Calculated properties

| formula | space group | system | functional | undoped Seebeck coefficient at 300 K on which both scattering models agree [μV K⁻¹] |
|---|---|---|---|---|
| AuSe<sub>2</sub>Cl | Cmcm | temperature: 300 | DFT-r2SCAN | 2 |
| HoCuPF | P4/nmm | temperature: 300 | DFT-r2SCAN | -35 |
| Bi<sub>2</sub>Sb<sub>2</sub>Se<sub>3</sub> | R-3m | temperature: 300 | DFT-r2SCAN | -15 |